Simulation summary

## PtSn3S4Se4 in Pm, Bi_Sn (next to 3 S and 3 Se), 1 in 6
DFT-r2SCAN results
remark: doubtful: it includes the strain energy of another functional's geometry
ΔE_sub: 1.43 eV

## GaAlBN3 in P21, Si substituting for B, 1 in 6
DFT-HSE06 results
remark: doubtful: it includes the strain energy of another functional's geometry
ΔE_sub: 2.59 eV

## Cu3Au-type SnPd3, Ti_Sn, 1 in 8
SCAN results
remark: doubtful: it includes the strain energy of another functional's geometry
ΔE_sub: -0.87 eV

## chalcopyrite MgSiAs2 in I-42d, Ca_Mg, 1 in 16
DFT-HSE06 results
remark: doubtful: it includes the strain energy of another functional's geometry
ΔE_sub: -0.27 eV